Relaxed structures from a DFT study of an N vacancy near the interface of h-BN on monolayer WSe2

They can include metastable forms and reference structures, such as a clean host or a free molecule. Learned potentials proposed many of the starting structures, and made any amorphous part.

A periodic cell (B84N83Se32W16, charge -1), relaxed in r2SCAN+rVV10:
215
Lattice="13.1978 0 0 0 11.4296 0 0 0 16.7688" pbc="T T T"
Se 10.037 4.56 1.479
Se 1.771 1.707 1.587
Se 5.064 1.693 1.589
Se 8.36 1.746 1.627
Se 11.662 1.73 1.616
Se 0.1 4.549 1.616
Se 6.745 4.544 1.619
Se 3.429 4.565 1.582
Se 1.758 7.411 1.592
Se 5.079 7.416 1.591
Se 8.392 7.404 1.619
Se 11.635 7.414 1.625
Se 0.12 10.277 1.585
Se 3.419 10.27 1.592
Se 6.731 10.266 1.583
Se 10.019 10.294 1.587
W 0.139 0.747 3.257
W 3.415 0.75 3.254
W 6.69 0.729 3.259
W 10.015 0.753 3.261
W 1.797 3.602 3.256
W 5.05 3.589 3.257
W 8.494 3.696 3.276
W 11.57 3.665 3.275
W 10.013 6.329 3.275
W 0.118 6.467 3.261
W 3.421 6.466 3.254
W 6.717 6.464 3.261
W 1.765 9.318 3.254
W 5.081 9.321 3.254
W 8.385 9.348 3.261
W 11.664 9.362 3.262
Se 1.773 1.706 4.923
Se 5.06 1.693 4.923
Se 8.356 1.732 4.903
Se 11.666 1.714 4.912
Se 0.118 4.553 4.91
Se 3.428 4.567 4.929
Se 6.726 4.551 4.919
Se 1.764 7.414 4.92
Se 5.072 7.419 4.92
Se 8.377 7.412 4.918
Se 11.648 7.421 4.911
Se 0.127 10.278 4.928
Se 3.419 10.27 4.915
Se 6.725 10.265 4.931
Se 10.018 10.293 4.933
Se 10.034 4.565 5.102
B 10.477 4.136 7.983
N 10.016 2.788 8.191
N 11.876 4.404 8.19
B 9.08 0.036 8.341
N 10.491 0.317 8.326
B 10.962 1.684 8.273
N 12.374 1.948 8.31
B 8.621 2.495 8.315
B 12.834 3.309 8.278
N 1.056 3.581 8.336
B 1.537 4.939 8.347
B 12.367 5.744 8.308
B 5.809 5.757 8.326
N 7.241 6.03 8.284
B 7.656 7.402 8.293
N 9.072 7.619 8.314
B 5.306 8.209 8.347
N 6.718 8.485 8.325
B 9.547 8.996 8.323
B 7.192 9.845 8.343
N 8.609 10.098 8.335
B 11.428 10.647 8.349
B 2.479 0.042 8.371
N 3.899 0.324 8.37
B 0.119 0.855 8.358
B 6.731 0.869 8.393
N 1.534 1.13 8.383
N 8.145 1.135 8.381
B 4.382 1.689 8.373
N 5.807 1.973 8.398
B 2.007 2.493 8.359
N 3.428 2.77 8.367
B 6.297 3.339 8.377
N 7.739 3.631 8.38
B 3.907 4.129 8.366
N 5.331 4.404 8.365
B 8.251 4.997 8.351
N 2.956 5.213 8.379
N 0.584 6.022 8.35
B 9.949 6.474 8.374
B 3.432 6.572 8.38
N 4.853 6.842 8.367
N 11.373 6.781 8.394
B 1.06 7.381 8.373
N 2.479 7.657 8.393
B 11.871 8.166 8.369
N 0.097 8.454 8.373
B 2.947 9.021 8.372
N 4.363 9.298 8.363
N 10.954 9.275 8.354
B 0.579 9.823 8.37
N 1.998 10.106 8.372
B 4.838 10.661 8.368
N 6.253 10.938 8.386
N 12.841 10.921 8.376
N 2.472 0.052 11.633
N 9.071 0.053 11.616
B 3.886 0.325 11.636
B 10.485 0.325 11.61
N 0.115 0.869 11.614
N 6.714 0.869 11.629
B 1.529 1.141 11.625
B 8.128 1.141 11.618
N 4.357 1.685 11.635
N 10.956 1.685 11.595
B 5.771 1.958 11.632
B 12.37 1.958 11.602
N 2 2.502 11.623
N 8.599 2.502 11.608
B 3.414 2.774 11.632
B 10.013 2.775 11.595
N 6.242 3.318 11.627
N 12.841 3.318 11.597
B 1.057 3.59 11.614
B 7.657 3.591 11.618
N 3.886 4.134 11.631
N 10.484 4.135 11.585
B 5.3 4.407 11.63
B 11.898 4.407 11.595
N 1.529 4.951 11.62
N 8.127 4.951 11.618
B 2.943 5.223 11.629
B 9.541 5.223 11.602
N 5.771 5.767 11.626
N 12.37 5.767 11.607
B 0.586 6.039 11.62
B 7.185 6.039 11.623
N 3.414 6.584 11.631
N 10.013 6.584 11.617
B 4.828 6.856 11.63
B 11.427 6.856 11.617
N 1.057 7.4 11.629
N 7.656 7.4 11.617
B 2.472 7.672 11.633
B 9.071 7.672 11.621
N 5.3 8.217 11.629
N 11.899 8.217 11.622
B 0.115 8.489 11.629
B 6.714 8.489 11.625
N 2.943 9.033 11.636
N 9.542 9.033 11.619
B 4.357 9.305 11.635
B 10.956 9.305 11.622
N 0.586 9.849 11.63
N 7.185 9.849 11.625
B 2 10.121 11.634
B 8.599 10.122 11.621
N 4.828 10.666 11.635
N 11.427 10.666 11.617
B 6.242 10.938 11.632
B 12.841 10.938 11.622
N 9.544 5.22 14.85
B 2.474 0.048 14.905
B 9.073 0.048 14.899
N 3.888 0.321 14.912
N 10.487 0.321 14.899
B 0.117 0.865 14.878
B 6.717 0.865 14.885
N 1.531 1.136 14.876
N 8.13 1.136 14.875
B 4.361 1.681 14.908
B 10.959 1.682 14.89
N 5.775 1.954 14.885
N 12.373 1.954 14.87
B 2.003 2.497 14.899
B 8.602 2.497 14.888
N 3.417 2.77 14.909
N 10.016 2.769 14.882
B 6.246 3.314 14.9
B 12.844 3.314 14.888
N 1.061 3.586 14.897
N 7.66 3.586 14.89
B 3.888 4.131 14.905
B 10.486 4.131 14.876
N 5.302 4.402 14.903
N 11.901 4.402 14.879
B 1.531 4.947 14.901
B 8.131 4.947 14.885
N 2.945 5.22 14.883
B 5.774 5.763 14.901
B 12.372 5.763 14.889
N 0.589 6.036 14.902
N 7.188 6.036 14.898
B 3.417 6.58 14.885
B 10.016 6.579 14.865
N 4.831 6.851 14.88
N 11.43 6.851 14.867
B 1.061 7.396 14.905
B 7.66 7.396 14.9
N 2.475 7.668 14.886
N 9.074 7.668 14.874
B 5.303 8.211 14.904
B 11.901 8.211 14.899
N 0.117 8.484 14.907
N 6.716 8.484 14.907
B 2.946 9.028 14.907
B 9.545 9.028 14.9
N 4.36 9.3 14.909
N 10.959 9.3 14.902
B 0.588 9.845 14.905
B 7.187 9.845 14.906
N 2.002 10.117 14.907
N 8.601 10.117 14.904
B 4.831 10.662 14.91
B 11.43 10.662 14.901
N 6.244 10.934 14.888
N 12.843 10.934 14.881

A periodic cell (B84N83Se32W16, net moment 1 μB), relaxed in r2SCAN+rVV10:
215
Lattice="13.1978 0 0 0 11.4296 0 0 0 16.7688" pbc="T T T"
Se 0.785 1.937 1.579
Se 4.085 1.934 1.581
Se 7.381 1.937 1.576
Se 10.685 1.937 1.579
Se 2.43 4.789 1.582
Se 5.731 4.795 1.581
Se 9.031 4.79 1.577
Se 12.329 4.795 1.583
Se 0.786 7.646 1.58
Se 4.083 7.649 1.581
Se 7.385 7.646 1.581
Se 10.682 7.645 1.575
Se 2.433 10.51 1.58
Se 5.73 10.503 1.579
Se 9.029 10.51 1.575
Se 12.33 10.505 1.575
W 2.434 0.984 3.245
W 5.735 0.98 3.244
W 9.033 0.985 3.24
W 12.334 0.981 3.241
W 0.782 3.84 3.247
W 4.082 3.839 3.247
W 7.385 3.841 3.242
W 10.678 3.842 3.248
W 2.436 6.694 3.247
W 5.734 6.698 3.246
W 9.036 6.69 3.247
W 12.332 6.699 3.246
W 0.783 9.554 3.242
W 4.082 9.554 3.245
W 7.383 9.554 3.243
W 10.681 9.553 3.236
Se 0.782 1.934 4.911
Se 4.086 1.932 4.91
Se 7.384 1.936 4.907
Se 10.683 1.932 4.905
Se 2.43 4.789 4.913
Se 5.734 4.793 4.91
Se 9.033 4.792 4.922
Se 12.327 4.796 4.916
Se 0.786 7.649 4.909
Se 4.084 7.65 4.912
Se 7.386 7.647 4.909
Se 10.681 7.649 4.908
Se 2.431 10.509 4.909
Se 5.731 10.504 4.909
Se 9.034 10.511 4.903
Se 12.327 10.503 4.904
B 10.308 6.499 8.011
N 11.704 6.78 8.212
N 9.373 7.574 8.21
N 10.768 0.274 8.306
B 7 0.794 8.335
N 8.415 1.06 8.313
B 11.228 1.648 8.319
N 6.068 1.895 8.34
B 8.882 2.415 8.308
N 10.275 2.747 8.312
N 7.982 3.529 8.32
B 12.646 5.709 8.339
B 7.969 7.32 8.338
B 12.184 8.15 8.281
B 9.84 8.95 8.28
N 11.247 9.242 8.27
N 8.896 10.038 8.347
B 11.714 10.611 8.31
B 9.361 11.404 8.321
N 4.176 0.261 8.356
B 0.393 0.819 8.358
N 1.81 1.086 8.365
B 4.645 1.626 8.358
N 12.638 1.913 8.358
B 2.271 2.451 8.374
N 3.696 2.716 8.382
B 6.554 3.257 8.351
B 13.075 3.284 8.395
N 1.311 3.541 8.383
B 4.185 4.071 8.401
B 10.646 4.145 8.416
N 5.611 4.338 8.41
N 12.097 4.381 8.435
B 1.813 4.891 8.387
B 8.553 4.853 8.428
N 3.238 5.157 8.401
B 6.12 5.682 8.411
N 7.57 5.939 8.424
N 0.867 5.976 8.365
B 3.727 6.511 8.385
N 5.156 6.771 8.388
B 1.35 7.334 8.359
N 2.772 7.6 8.37
B 5.604 8.14 8.38
N 0.401 8.422 8.352
N 7.019 8.407 8.376
B 3.236 8.964 8.375
N 4.654 9.23 8.368
B 0.873 9.788 8.367
B 7.481 9.772 8.361
N 2.29 10.056 8.388
B 5.119 10.595 8.361
N 6.535 10.863 8.361
N 13.127 10.883 8.351
B 2.757 11.421 8.37
B 4.17 0.253 11.632
B 10.769 0.253 11.61
N 0.399 0.797 11.624
N 6.998 0.797 11.621
B 1.813 1.07 11.632
B 8.412 1.07 11.618
N 4.642 1.614 11.633
N 11.24 1.614 11.619
B 6.056 1.886 11.631
B 12.654 1.886 11.627
N 2.285 2.43 11.637
N 8.884 2.43 11.624
B 3.699 2.703 11.639
B 10.298 2.703 11.629
N 6.527 3.246 11.636
N 13.126 3.247 11.633
B 1.342 3.519 11.637
B 7.941 3.519 11.637
N 4.17 4.063 11.642
N 10.769 4.062 11.638
B 5.584 4.335 11.643
B 12.183 4.335 11.632
N 1.813 4.88 11.638
N 8.412 4.879 11.644
B 3.227 5.152 11.642
B 9.826 5.151 11.625
N 6.056 5.696 11.642
N 12.654 5.696 11.623
B 0.87 5.968 11.63
B 7.47 5.968 11.637
N 3.699 6.513 11.641
N 10.297 6.511 11.607
B 5.113 6.785 11.641
B 11.711 6.784 11.609
N 1.342 7.329 11.626
N 7.941 7.329 11.623
B 2.756 7.601 11.635
B 9.355 7.6 11.608
N 5.584 8.145 11.635
N 12.183 8.145 11.602
B 0.399 8.417 11.616
B 6.998 8.417 11.625
N 3.227 8.962 11.633
N 9.826 8.961 11.598
B 4.641 9.234 11.634
B 11.24 9.233 11.6
N 0.871 9.778 11.618
N 7.47 9.778 11.616
B 8.884 10.05 11.607
B 2.285 10.05 11.629
N 5.113 10.594 11.63
N 11.711 10.594 11.604
B 6.527 10.866 11.623
B 13.126 10.866 11.616
N 2.756 11.411 11.631
N 9.355 11.411 11.607
N 4.174 0.247 14.909
N 10.773 0.247 14.898
B 0.403 0.791 14.898
B 7.002 0.791 14.899
N 1.817 1.063 14.907
N 8.416 1.063 14.901
B 4.644 1.608 14.903
B 11.243 1.608 14.896
N 6.059 1.88 14.904
N 12.657 1.88 14.901
B 2.288 2.424 14.907
B 8.887 2.424 14.901
N 3.702 2.697 14.893
N 10.301 2.697 14.885
B 6.53 3.241 14.899
B 13.129 3.241 14.897
N 1.345 3.513 14.912
N 7.944 3.513 14.909
B 4.174 4.057 14.887
B 10.773 4.057 14.879
N 5.588 4.329 14.88
N 12.187 4.329 14.875
B 1.817 4.874 14.906
B 8.417 4.874 14.902
N 3.232 5.146 14.894
N 9.831 5.146 14.885
B 6.059 5.689 14.901
B 12.658 5.689 14.894
N 0.874 5.962 14.908
N 7.473 5.962 14.908
B 3.703 6.506 14.905
B 10.301 6.506 14.895
N 5.117 6.778 14.911
N 11.716 6.778 14.899
B 1.345 7.323 14.9
B 7.944 7.323 14.897
N 2.759 7.595 14.906
N 9.358 7.595 14.895
B 5.588 8.139 14.906
B 12.187 8.139 14.895
N 0.402 8.412 14.883
N 7.001 8.412 14.886
B 3.231 8.955 14.898
B 9.829 8.955 14.887
N 4.645 9.228 14.911
N 11.244 9.228 14.897
B 0.874 9.772 14.877
B 7.473 9.772 14.877
N 2.288 10.043 14.875
N 8.887 10.043 14.866
B 5.117 10.588 14.903
B 11.716 10.588 14.893
N 6.531 10.861 14.886
N 13.13 10.861 14.881
B 2.76 11.404 14.897
B 9.359 11.404 14.888

A periodic cell (B84N83Se32W16, charge +1), relaxed in r2SCAN+rVV10:
215
Lattice="13.1978 0 0 0 11.4296 0 0 0 16.7688" pbc="T T T"
Se 1.291 2.187 1.573
Se 4.595 2.186 1.575
Se 7.891 2.19 1.58
Se 11.191 2.188 1.579
Se 2.941 5.041 1.575
Se 6.243 5.043 1.58
Se 9.54 5.043 1.586
Se 12.837 5.043 1.578
Se 1.293 7.899 1.573
Se 4.593 7.901 1.574
Se 7.895 7.899 1.58
Se 11.188 7.901 1.578
Se 2.942 10.759 1.573
Se 6.241 10.758 1.576
Se 9.54 10.76 1.577
Se 12.838 10.758 1.574
W 2.943 1.234 3.239
W 6.242 1.233 3.242
W 9.542 1.235 3.244
W 12.843 1.233 3.24
W 1.293 4.09 3.24
W 4.592 4.09 3.241
W 7.891 4.092 3.25
W 11.193 4.09 3.248
W 2.944 6.948 3.239
W 6.242 6.95 3.243
W 9.543 6.949 3.249
W 12.842 6.95 3.241
W 1.294 9.805 3.238
W 4.591 9.806 3.239
W 7.892 9.807 3.242
W 11.19 9.807 3.241
Se 1.294 2.186 4.904
Se 4.592 2.184 4.905
Se 7.889 2.184 4.909
Se 11.195 2.182 4.907
Se 2.941 5.043 4.903
Se 6.236 5.046 4.908
Se 9.541 5.043 4.918
Se 12.844 5.045 4.907
Se 1.296 7.901 4.903
Se 4.589 7.903 4.905
Se 7.89 7.903 4.908
Se 11.194 7.905 4.907
Se 2.941 10.759 4.903
Se 6.238 10.757 4.905
Se 9.54 10.759 4.906
Se 12.842 10.757 4.903
N 12.5 1.821 8.35
B 12.966 3.175 8.349
N 7.831 3.47 8.348
N 7.368 5.884 8.35
N 9.215 7.485 8.348
N 4.027 0.183 8.354
N 10.621 0.193 8.353
B 0.252 0.725 8.366
B 6.853 0.724 8.368
N 1.663 0.998 8.356
N 8.271 0.998 8.358
B 4.497 1.545 8.354
B 11.094 1.554 8.351
N 5.921 1.822 8.352
B 8.736 2.349 8.354
B 2.132 2.359 8.355
N 3.55 2.632 8.36
N 10.138 2.671 8.355
B 6.388 3.182 8.351
N 1.18 3.451 8.352
B 4.024 3.989 8.371
B 10.608 4.006 8.36
N 5.449 4.262 8.358
N 11.994 4.28 8.352
B 1.667 4.806 8.365
B 8.288 4.809 8.354
N 3.082 5.077 8.388
B 5.921 5.614 8.354
B 12.514 5.624 8.351
N 0.717 5.894 8.353
B 3.558 6.435 8.366
B 10.146 6.421 8.356
N 4.982 6.703 8.356
N 11.536 6.681 8.352
B 1.196 7.256 8.352
B 7.792 7.26 8.352
N 2.612 7.523 8.351
B 5.439 8.07 8.356
B 12.026 8.069 8.353
N 0.24 8.335 8.358
N 6.858 8.339 8.362
B 3.081 8.887 8.351
B 9.687 8.878 8.351
N 4.498 9.158 8.354
N 11.09 9.156 8.352
B 0.72 9.702 8.369
B 7.326 9.705 8.373
N 2.134 9.974 8.357
N 8.743 9.964 8.36
B 4.968 10.521 8.367
B 11.565 10.527 8.365
N 6.386 10.793 8.39
N 12.975 10.794 8.387
B 2.609 11.337 8.354
B 9.213 11.332 8.355
B 4.026 0.183 11.632
B 10.625 0.182 11.626
N 0.255 0.727 11.624
N 6.854 0.727 11.624
B 1.67 0.999 11.631
B 8.267 0.998 11.625
N 4.497 1.544 11.627
N 11.096 1.543 11.616
B 5.911 1.815 11.628
B 12.511 1.815 11.625
N 2.141 2.36 11.626
N 8.739 2.36 11.61
B 3.555 2.632 11.63
B 10.153 2.63 11.617
N 6.383 3.176 11.618
N 12.982 3.176 11.616
B 1.199 3.449 11.627
B 7.796 3.447 11.618
N 4.027 3.993 11.624
N 10.625 3.993 11.599
B 5.439 4.265 11.626
B 12.041 4.264 11.616
N 1.669 4.809 11.622
N 8.268 4.809 11.6
B 3.084 5.082 11.629
B 9.682 5.081 11.611
N 5.912 5.626 11.617
N 12.51 5.625 11.609
B 0.728 5.898 11.624
B 7.324 5.898 11.617
N 3.555 6.442 11.625
N 10.153 6.442 11.6
B 4.968 6.715 11.628
B 11.569 6.715 11.617
N 1.198 7.258 11.623
N 7.797 7.258 11.61
B 2.613 7.531 11.63
B 9.21 7.531 11.617
N 5.44 8.075 11.624
N 12.039 8.074 11.617
B 0.256 8.347 11.627
B 6.853 8.348 11.625
N 3.083 8.891 11.628
N 9.682 8.891 11.616
B 4.497 9.164 11.631
B 11.096 9.164 11.625
N 0.726 9.707 11.626
N 7.325 9.707 11.623
B 2.141 9.98 11.632
B 8.739 9.98 11.626
N 4.968 10.524 11.628
N 11.567 10.524 11.623
B 6.382 10.796 11.63
B 12.982 10.796 11.63
N 2.612 11.341 11.628
N 9.211 11.34 11.621
N 4.032 0.18 14.901
N 10.631 0.18 14.897
B 0.261 0.723 14.888
B 6.859 0.723 14.888
N 1.675 0.996 14.897
N 8.274 0.996 14.895
B 4.502 1.541 14.902
B 11.101 1.541 14.897
N 5.917 1.812 14.902
N 12.516 1.812 14.899
B 2.145 2.357 14.899
B 8.744 2.357 14.895
N 3.559 2.629 14.893
N 10.158 2.629 14.887
B 6.388 3.173 14.902
B 12.987 3.173 14.901
N 1.203 3.446 14.899
N 7.802 3.446 14.896
B 4.03 3.99 14.884
B 10.63 3.99 14.879
N 5.444 4.261 14.894
N 12.043 4.261 14.889
B 1.675 4.806 14.888
B 8.274 4.807 14.884
N 3.088 5.078 14.865
N 9.687 5.078 14.858
B 5.916 5.622 14.897
B 12.516 5.622 14.895
N 0.732 5.895 14.897
N 7.331 5.895 14.895
B 3.56 6.438 14.889
B 10.159 6.438 14.883
N 4.974 6.71 14.896
N 11.573 6.71 14.891
B 1.203 7.256 14.9
B 7.802 7.256 14.897
N 2.618 7.527 14.903
N 9.216 7.527 14.897
B 5.445 8.072 14.899
B 12.044 8.072 14.896
N 0.26 8.344 14.891
N 6.858 8.344 14.891
B 3.088 8.888 14.905
B 9.687 8.888 14.901
N 4.502 9.161 14.902
N 11.101 9.161 14.898
B 0.731 9.705 14.884
B 7.33 9.705 14.883
N 2.145 9.976 14.897
N 8.744 9.976 14.893
B 4.974 10.521 14.89
B 11.574 10.521 14.887
N 6.388 10.793 14.865
N 12.987 10.793 14.864
B 2.617 11.337 14.901
B 9.216 11.337 14.897

A periodic cell (B84N83Se32W16, charge +1), relaxed in r2SCAN+rVV10:
215
Lattice="13.1978 0 0 0 11.4296 0 0 0 16.7688" pbc="T T T"
Se 1.364 2.281 1.572
Se 4.666 2.28 1.572
Se 7.964 2.284 1.577
Se 11.263 2.283 1.577
Se 3.013 5.138 1.573
Se 6.315 5.137 1.577
Se 9.612 5.139 1.584
Se 12.908 5.136 1.577
Se 1.365 7.994 1.572
Se 4.665 7.995 1.572
Se 7.967 7.994 1.578
Se 11.261 7.995 1.577
Se 3.013 10.852 1.571
Se 6.314 10.854 1.574
Se 9.611 10.853 1.575
Se 12.91 10.853 1.573
W 3.015 1.328 3.237
W 6.314 1.328 3.24
W 9.614 1.328 3.241
W 12.915 1.328 3.239
W 1.365 4.185 3.238
W 4.663 4.184 3.239
W 7.963 4.186 3.247
W 11.264 4.185 3.247
W 3.015 7.043 3.237
W 6.314 7.043 3.241
W 9.615 7.044 3.248
W 12.914 7.043 3.24
W 1.365 9.9 3.237
W 4.663 9.9 3.237
W 7.963 9.901 3.24
W 11.263 9.901 3.24
Se 1.367 2.28 4.902
Se 4.663 2.279 4.903
Se 7.962 2.277 4.907
Se 11.266 2.276 4.906
Se 3.013 5.139 4.902
Se 6.307 5.139 4.906
Se 9.613 5.138 4.917
Se 12.915 5.138 4.905
Se 1.368 7.996 4.902
Se 4.662 7.997 4.903
Se 7.962 7.998 4.907
Se 11.267 7.999 4.906
Se 3.012 10.852 4.901
Se 6.31 10.853 4.902
Se 9.611 10.852 4.904
Se 12.914 10.853 4.902
N 12.481 1.799 8.348
B 6.369 3.16 8.348
B 12.947 3.153 8.347
N 11.975 4.258 8.346
B 12.495 5.602 8.349
N 11.517 6.659 8.348
N 9.196 7.463 8.346
B 3.062 8.864 8.35
B 9.668 8.856 8.349
N 4.008 0.16 8.356
N 10.602 0.17 8.354
B 0.233 0.702 8.363
B 6.833 0.701 8.366
N 1.644 0.975 8.352
N 8.252 0.975 8.353
B 4.478 1.522 8.353
B 11.075 1.531 8.35
N 5.902 1.8 8.351
B 2.113 2.336 8.353
B 8.717 2.326 8.351
N 3.531 2.609 8.356
N 10.119 2.648 8.352
N 1.16 3.429 8.354
N 7.812 3.447 8.35
B 4.004 3.966 8.367
B 10.588 3.983 8.356
N 5.43 4.24 8.352
B 1.648 4.783 8.367
B 8.268 4.786 8.357
N 3.062 5.054 8.387
B 5.902 5.592 8.351
N 0.698 5.871 8.355
N 7.349 5.862 8.352
B 3.539 6.412 8.364
B 10.127 6.399 8.353
N 4.963 6.681 8.353
B 1.177 7.233 8.352
B 7.773 7.237 8.352
N 2.593 7.501 8.35
B 5.419 8.047 8.356
B 12.007 8.046 8.351
N 0.221 8.312 8.355
N 6.839 8.316 8.36
N 4.479 9.136 8.357
N 11.071 9.134 8.354
B 0.7 9.68 8.365
B 7.307 9.682 8.369
N 8.724 9.942 8.354
N 2.115 9.951 8.352
B 4.949 10.499 8.369
B 11.546 10.505 8.367
N 6.367 10.771 8.389
N 12.956 10.771 8.385
B 2.59 11.314 8.351
B 9.194 11.31 8.352
B 4.003 0.156 11.63
B 10.602 0.155 11.624
N 0.233 0.701 11.623
N 6.832 0.701 11.622
B 1.647 0.973 11.629
B 8.245 0.971 11.623
N 4.475 1.517 11.625
N 11.074 1.517 11.614
B 5.888 1.788 11.627
B 12.489 1.788 11.623
N 2.119 2.334 11.624
N 8.717 2.333 11.608
B 3.533 2.605 11.629
B 10.131 2.604 11.615
N 6.361 3.15 11.616
N 12.959 3.15 11.615
B 1.177 3.422 11.625
B 7.774 3.421 11.616
N 4.004 3.966 11.623
N 10.603 3.966 11.598
B 5.417 4.238 11.624
B 12.018 4.238 11.615
N 1.647 4.783 11.62
N 8.246 4.782 11.599
B 3.062 5.055 11.628
B 9.66 5.054 11.609
N 5.89 5.599 11.616
N 12.488 5.599 11.608
B 0.706 5.872 11.623
B 7.302 5.872 11.616
N 3.533 6.416 11.624
N 10.131 6.415 11.597
B 4.946 6.688 11.626
B 11.547 6.688 11.615
N 1.176 7.232 11.621
N 7.775 7.232 11.609
B 2.59 7.505 11.629
B 9.188 7.505 11.615
N 5.418 8.048 11.622
N 12.017 8.048 11.615
B 0.234 8.321 11.626
B 6.831 8.321 11.624
N 3.061 8.865 11.626
N 9.66 8.864 11.615
B 4.475 9.137 11.63
B 11.074 9.137 11.623
N 0.704 9.681 11.624
N 7.303 9.681 11.621
B 2.119 9.953 11.63
B 8.716 9.953 11.625
N 4.946 10.497 11.626
N 11.545 10.497 11.621
B 6.359 10.769 11.629
B 12.96 10.769 11.628
N 2.59 11.314 11.627
N 9.188 11.313 11.619
N 4.008 0.151 14.896
N 10.607 0.151 14.892
B 0.237 0.694 14.887
B 6.835 0.694 14.887
N 1.651 0.967 14.898
N 8.25 0.967 14.894
B 4.478 1.512 14.899
B 11.078 1.512 14.895
N 5.893 1.783 14.899
N 12.492 1.783 14.898
B 2.122 2.328 14.897
B 8.72 2.328 14.893
N 3.535 2.6 14.893
N 10.134 2.6 14.887
B 6.364 3.144 14.9
B 12.963 3.144 14.899
N 1.179 3.417 14.893
N 7.778 3.417 14.889
B 4.006 3.961 14.885
B 10.606 3.961 14.88
N 5.421 4.232 14.896
N 12.02 4.232 14.892
B 1.651 4.777 14.883
B 8.25 4.777 14.879
N 3.065 5.049 14.863
N 9.664 5.049 14.856
B 5.893 5.593 14.896
B 12.492 5.593 14.895
N 0.708 5.866 14.892
N 7.307 5.866 14.889
B 3.536 6.409 14.887
B 10.135 6.409 14.882
N 4.95 6.681 14.896
N 11.549 6.681 14.891
B 1.179 7.227 14.898
B 7.778 7.227 14.895
N 2.594 7.498 14.901
N 9.193 7.498 14.895
B 5.421 8.043 14.897
B 12.02 8.043 14.894
N 0.236 8.315 14.891
N 6.835 8.315 14.891
B 3.064 8.859 14.903
B 9.664 8.859 14.899
N 4.478 9.132 14.896
N 11.077 9.132 14.892
B 0.707 9.676 14.885
B 7.306 9.676 14.884
N 2.121 9.947 14.899
N 8.72 9.947 14.896
B 4.95 10.492 14.885
B 11.55 10.492 14.882
N 6.364 10.764 14.863
N 12.963 10.764 14.862
B 2.594 11.308 14.9
B 9.192 11.308 14.897
